Computed values

RbKO in F-43m; DD-PBE0; onset of strong absorption (10 per μm): 4.756 eV; reflectance at 589 nm: 6.808 %; refractive index at 589 nm: 1.706; extinction coefficient at 589 nm: 0.000; refractive index at 193 nm: 0.890; extinction coefficient at 193 nm: 0.039
Pt2Cu3Al3 in P-62m; PBEsol; volume: 13.8 Å³ per atom